First-principles data

HSE run on CsLaTe2 [R3m], (11-20) surface, 4.7 Å film finished: theoretical E_g = 3.05 eV
HSE run on O4 Si1 Zn2(101) surface [I-42m], 8.1 Å slab finished: theoretical E_g = 4.65 eV [measured: bulk O4 Si1 Zn2 (willemite, R-3): band gap 5.4 eV]
HSE run on Hf4TaN4 [I4/m], (100) surface, 14.0 Å film finished: theoretical E_g = 0.00 eV
HSE06+D3(BJ) run on Nb2V2S5Te3 [Pm] finished: theoretical E_g = 0.00 eV
TM run on Ga2Si2O7 [C2/m], (110) surface, 14.5 Å film finished: theoretical E_g = 3.28 eV
HSE03 run on LaScNi2Sn2 [P-3m1], (10-10) surface, 11.5 Å film finished: theoretical E_g = 0.00 eV
HSE run on In1 Mg1 Ni1(100) surface [Pnma], 12.8 Å slab finished: theoretical E_g = 0.00 eV
HSE run on HfTa2MoC3 [R3m], (11-20) surface, 6.2 Å film finished: theoretical E_g = 0.00 eV
SCAN+rVV10 run on B2 C8 N8 Zn1 [P-3m1], 2D sheet, 1 ML finished: theoretical E_g = 5.73 eV
HSE12 run on D03 Ta3W [Fm-3m] finished: theoretical E_g = 0.00 eV
HSE run on Al1 Pb2 Ti5(101) surface [I4/mcm], 4.6 Å slab finished: theoretical E_g = 0.00 eV
r2SCAN+rVV10 run on Pb3 Se1 Sn2 Te4(110) surface [I4/mmm], 9.5 Å slab finished: theoretical E_g = 0.58 eV